* N2O adsorbed on Ru(0001) precovered with trimethylenemethane at 2.9 per nm², 1.02 nm² cell, tmm: trimethylenemethane: rev-vdW-DF2 shortest N-Ru distance (adsorbate N, surface Ru) 1.99 Å, shortest O-Ru distance (adsorbate O, surface Ru) 2.10 Å, length of the N–N bond in the adsorbed state 1.35 Å, intra-adsorbate N–O bond length 1.39 Å